C2H5-covered Al-terminated RuAl(100) (periodic surface cell of 1.07 square nanometres) was studied in RPBE//rev-vdW-DF2 (remark: not checked against measurements), where its average formation energy per adsorbed species at 8.4 per square nanometre, relative to CH4 and H2 in the gas phase equals 2.21 eV and its average formation energy per adsorbed species at 9.3 per square nanometre, relative to CH4 and H2 in the gas phase equals 2.53 eV.
F on O's site in HfO2 (Pca21) (charge 0, spin 1/2, on the O site with 3 Hf at a mean 2.10 Å, about C1 symmetry, nucleus: Hf with 7 O at 2.07 to 2.19 Å, 3.3 Å from the atom with the most spin) was studied in DD-PBE0 on HSE06 geometries (remark: this charge is never the stable one; the electron may be partly the host's own), where its spin-up minus spin-down electron count in the atom's Voronoi cell equals 0.072 electrons.
the Ar–Te pair (neutral atoms, isolated) (interaction energy as a fraction of the bare internuclear repulsion, lowest state identified) was studied in scalar-relativistic r2SCAN (remark: not checked against measurements), where its screening function at an interatomic distance of 3.25 Å equals 1.82e-05 and its screening function at an interatomic distance of 3.5 Å equals 4.52e-06.
Within r2SCAN with semicore states, an O atom (bonded to 2 Ga and 1 Zn at 1.83 to 1.88 Å) in amorphous-phase InGaZnO4 (undefected host, quenched structure no. 2) (remark: such values missed their lab check; a learned potential made the glass) is found to have a ¹⁷O quadrupole coupling C_Q (eQV_zz/h) of 5.17 MHz.
Within ωB97M-V//ωB97X-D3(BJ), gaseous Zr(OMe)3 (name: trimethoxozirconium) is found to have a Zr 5s component of the MO hosting the attached electron after geometry relaxation of the anion of 46 %, a Zr 4d component of the MO hosting the attached electron after geometry relaxation of the anion of 45 %, a contribution from outside the free atoms' occupied shells to the extra electron's orbital in the optimised anion of 7 % and an excess-electron orbital RMS radius (optimised anion) of 2.5 Å.
One He atom in amorphous silicon oxycarbide with 9% C and no H (modelled as Si42C10O64) (at one cell's lowest site, centred 3.01 Å from the nearest atom of the undisturbed glass, closest contact He to O 3.01 Å, at rest) was studied in r2SCAN+rVV10 (remark: the glass is a bond-switching model), where its QTAIM charge of He equals -0.01 e, its largest single-atom displacement of the glass network equals 0.02 Å and its distortion energy of the glass matrix equals 0.00 eV.
the (120) twin boundary in C54 TiSi2 (with a the shortest axis and c the longest) was studied in DFT-PBEsol (remark: not checked against measurements; a lower structure may exist), where its W_sep equals 3.20 J m-2.
The etch step Cl2(g) → 2 Cl (each on 3 W) (Cl2 breaking its Cl-Cl bond) on bare WC(0001), ending in W (0.88 nm² cell) was studied in r2SCAN+rVV10 (remark: not checked against measurements; no saddle was found), where its activation energy referenced to the starting configuration of the path equals 0.00 eV.
Within DD-r2SCAN, Fe substituting for La (Fe_La) in A-lanthanum sesquioxide (lowest-energy structure taken separately for each charge) (remark: not checked against measurements) is found to have a trace of the relaxation volume tensor for q = +2, E_F at the VBM of -1.1 Å^3 and a charge-state +2 relaxation volume, Fermi level pinned to the conduction band edge of -0.1 Å^3.
Within LC-ωPBE-D3(BJ)/SMD//B3LYP-D4, aqueous-phase rupture of the Si–Ge linkage in SiH2(GeH3)-GeH3, a cluster mimicking SiGe, by HF2⁻ in the presence of NH4⁺ (associative mechanism, 3 additional explicit waters, preformed etchant complex at 1 mol/L) (remark: this method missed its lab check; no saddle was found, so a constrained structure stands in for it) is found to have a third transition-state free energy at 25 °C for silicon–fluorine bond formation with hydrogen transfer, referenced to infinitely separated reactants of 107.0 kJ/mol.
Within ωB97M-V//ωB97X-D3(BJ), gaseous SnCl(CO) (name: carbonylchlorotin) (remark: not checked against measurements) is found to have an electron affinity E(optimized neutral) − E(optimized anion) of 1.34 eV.
LaF3(OH)(H2O)3⁻ (aq) (capped trigonal prismatic, singlet) was studied in ωB97M-V/SMD//B3LYP-D4 with 12 explicit outer waters, where its combined IAO charge of all outer-sphere H2O molecules equals -0.42 e.